DFT results

PBEsol gives the (001) surface of Hf2PtGa2 (C2/m) (8.6 Å film) a surface formation energy of 1.95 J m-2.